DFT results

| Formula | Symmetry | Method | Calculated minimum direct energy gap [eV] |
|---|---|---|---|
| BeZnS2 | Pmn21 | DFT (PBEsol) | 2.700 |